First-principles data

compound  symmetry  functional  electronic DOS at the Fermi energy [per eV per atom]
Zr8O2N3  C2/m  r2SCAN  0.47
LaRh  Cmcm  r2SCAN  0.34
LiAgF5  I-4  r2SCAN  0.071
Ta2Rh9Cu  P4/mmm  r2SCAN  0.86
KTiS2  R-3m  r2SCAN  0.29
La5Sc4Si4  I4/m  r2SCAN  0.52
Mg8Ir2Zn  C2/m  r2SCAN  0.25
Ca2Pt3InAl4  P-4m2  r2SCAN  0.45